Computed values

* SiO2 (amorphous, surface OH: 4.1 nm⁻²), band of the symmetric N-C stretch of CH3 bonded to N (mixed with the rock of CH3 bonded to N; one mode per cell) at the reacting site after the step O-H* + O-Hf(C5H5)(NMe2)2* → (O)2Hf(C5H5)(NMe2)* + HNMe2 (earlier: HfCp(NMe2)3 binds at O-H and loses NMe2 as HNMe2), lateral cell size 1.5 nm²: r2SCAN+rVV10 (remark: such values missed their lab check in r2SCAN+rVV10; one small patch, and a learned potential made the glass; the product may have lower forms) harmonic wavenumber 926 cm-1, harmonic wavenumber with D in place of H 818 cm-1
* low-density amorphous structure of InGaZnO4 at 4.75 grams per cubic centimetre, O atom (bonded to 2 In and 2 Zn; 3.22 Å from the defect) at interstitial H (charge -1; as a hydroxyl; nearest metals Zn at 2.5 Å, In at 2.6 Å, Zn at 2.6 Å, In at 3.0 Å and Zn at 3.0 Å): r2SCAN (remark: such values missed their lab check; a learned potential made the glass; it may ionize in a larger cell; metals trap two of the electrons, and in HSE06 such forms are almost never as stable as charge +1) quadrupole coupling C_Q of ¹⁷O 2.11 MHz, field-gradient asymmetry η 0.41
* T-phase (P42/nmc) HfO2 (110) film with 6 layers of metal ions and vacuum on both sides, Miller indices referred to a 3.6 × 3.6 × 5.2 Å cell, 3 H2O adsorbed per 26 Å² surface cell on each side: r2SCAN on r2SCAN+rVV10 geometries (remark: not checked against measurements) energy relative to the bulk monoclinic (P21/c) phase and free H2O at 0 K -18.4 meV per cation, energy of the crystal that it was cut from relative to the bulk monoclinic (P21/c) phase 147.5 meV per cation
* Mo(110), with half a layer of O in threefold hollows (2×1), surface Mo atom (bonded to O, H and 10 Mo, and to O of the adsorbate; 1.2 Å below the adsorbate-free surface's top heavy atom) beside the adsorbed product of the step H2O → OH* + H* (H2O dissociates at a bond to H), coverage 0.89 per nm²: RPBE ΔSCF on r2SCAN+rVV10 geometries (remark: the product may have lower forms) core-level Mo 3d5/2 binding energy (from the Fermi level, calibrated to one measured line) 228.25 eV, core-level Mo 3d5/2 binding-energy shift (relative to the substrate's own line) 0.35 eV
* diamond cubic Si [Fd-3m], C on Si's site next to Zn on Si's site, charge 0, spin 1, about C3v symmetry, nucleus: Si with 3 Si at 2.35 Å and 1 Zn at 2.55 Å, with the most spin, mean of 3 alike: PBEsol on HSE06 geometries net spin on the atom (in its Voronoi cell) 0.186 electrons
* elementary step cyclo[CH2CH2CH2CH2CH]* → cyclo[CH2CH2CH2CHCH]* + H* on the Ru(0001) surface: r2SCAN+rVV10//rev-vdW-DF2 (remark: the same calculation in rev-vdW-DF2 missed its lab check) activation barrier from the adsorbed reactant 0.08 eV
* Pd_6 cluster adsorbed on bare tetragonal W2N(001) adopting the β-Mo2N structure, unreacted with the surface: PBEsol (remark: the same calculation in r2SCAN+rVV10 missed its lab check; the surface is metastable, as it has a lower form; the flat form isn't level) energy of the heaped or upright form less the flat-lying form 1.30 eV
* single Ru atom on unsupported graphene with a six-carbon hole (one ring) functionalized with H, one per rim atom on all 6 rim atoms: RPBE on r2SCAN+rVV10 geometries (remark: the same calculation in r2SCAN+rVV10 missed its lab check; a lower path may be missing; an electronic state is unsure) energy relative to the free atom (at the transition state for passing through) -0.34 eV, energy relative to an adatom on the pristine sheet (at the transition state for passing through) 0.58 eV